First-principles data

At the GGA-PBEsol level, BaSr<sub>3</sub>Mg<sub>2</sub>P<sub>4</sub> (space group No. 8) shows a m<sub>e</sub>* of 0.41 m₀. According to EAM (force field), TaW (space group No. 129) has a V/N of 16.8 A^3/atom. According to r2SCAN meta-GGA, GaAlS<sub>2</sub> (space group No. 62) has a lowest q = 0 optical phonon frequency ν<sub>opt</sub> (minus sign if imaginary) of 41.15 cm⁻¹, an average κ<sub>L</sub> at 300 K of 2.502 W m⁻¹ K⁻¹ and a κ<sub>l</sub>,avg (300 K, no isotope scattering) of 2.517 W m⁻¹ K⁻¹. According to PET-OMat-S (machine-learned potential), LiICl<sub>2</sub> (space group No. 166) has a formation energy per atom of -0.95 eV/atom. According to r2SCAN meta-GGA, MgYFe<sub>4</sub> (space group No. 216) has a magnetic moment per atom of 1.55 μB per atom. According to GGA-PBEsol, HfVTa<sub>4</sub>Nb<sub>4</sub> (space group No. 2) has a formation energy per atom of 0.05 eV/atom. According to HSE06+D3(BJ), Al<sub>4</sub>SeS<sub>3</sub> (space group No. 8) (on the lattice of Ga4SeS3) has a lowest q = 0 optical phonon frequency ν<sub>opt</sub> (minus sign if imaginary) of 72.74 cm⁻¹. At the r2SCAN meta-GGA level, K3AlP2 (space group Ibam) (+0.8% biaxial strain in the (001) plane) shows an a of 7.739 Å, a lattice constant b of 14.22 Å, a unit-cell parameter c of 6.382 Å, a theoretical density of 1.950 g/cm³, an average nearest-neighbor distance of 2.816 Å and a shortest K nearest-neighbour distance of 3.185 Å.